Hf2Ni4GaAl (#164) | DFT (r2SCAN) | number of 4p electrons per gallium atom in filled states 2.6 | Ga 4p-band center vs. EF (occupied states) -3.24 eV | number of 3p electrons per aluminum atom in filled states 2.5 | Al 3p-band center vs. EF (occupied states) -3.09 eV
CrBr2F2 (#65) | r2SCAN+U+rVV10 | number of 3d electrons per chromium atom in filled states 4.0 | centre of gravity of the occupied Cr 3d states with respect to the top of the valence band -3.40 eV | number of 4p electrons per bromine atom in filled states 5.1 | centre of gravity of the occupied Br 4p states with respect to the top of the valence band -2.42 eV | number of 2p electrons per fluorine atom in filled states 5.6 | centre of gravity of the occupied F 2p states with respect to the top of the valence band -5.69 eV
Tb6Mn23 (#225) | DFT (r2SCAN) | number of 5d electrons per terbium atom in filled states 2.4 | Tb 5d-band center vs. EF (occupied states) -1.95 eV | number of 3d electrons per manganese atom in filled states 5.6 | Mn 3d-band center vs. EF (occupied states) -3.07 eV
Y6Pd2O (P21/c) | DFT (r2SCAN) | number of 4d electrons per yttrium atom in filled states 1.9 | Y 4d-band center vs. EF (occupied states) -1.62 eV | number of 4d electrons per palladium atom in filled states 9.2 | Pd 4d-band center vs. EF (occupied states) -3.68 eV | number of 2p electrons per oxygen atom in filled states 4.9 | O 2p-band center vs. EF (occupied states) -5.76 eV
TlAgO2 (#166) | DFT (r2SCAN) | number of 6s electrons per thallium atom in filled states 0.8 | Tl 6s-band center vs. EF (occupied states) -5.81 eV | number of 6p electrons per thallium atom in filled states 0.7 | Tl 6p-band center vs. EF (occupied states) -3.49 eV | number of 4d electrons per silver atom in filled states 9.7 | Ag 4d-band center vs. EF (occupied states) -2.64 eV
Rb3LaO3 (#74) | DFT (r2SCAN) | number of 2p electrons per oxygen atom in filled states 5.1 | centre of gravity of the occupied O 2p states with respect to the top of the valence band -0.93 eV
Na2ZnSi3O8 (#4) | DFT (r2SCAN) | number of 3d electrons per zinc atom in filled states 9.9 | centre of gravity of the occupied Zn 3d states with respect to the top of the valence band -3.49 eV | number of 3p electrons per silicon atom in filled states 0.9 | centre of gravity of the occupied Si 3p states with respect to the top of the valence band -4.63 eV | number of 2p electrons per oxygen atom in filled states 5.2 | centre of gravity of the occupied O 2p states with respect to the top of the valence band -2.76 eV
La5AgSn3 (#193) | DFT (r2SCAN) | number of 5d electrons per lanthanum atom in filled states 2.1 | La 5d-band center vs. EF (occupied states) -1.54 eV | number of 4f electrons per lanthanum atom in filled states 0.1 | La 4f-band center vs. EF (occupied states) -1.11 eV | number of 4d electrons per silver atom in filled states 9.8 | Ag 4d-band center vs. EF (occupied states) -5.07 eV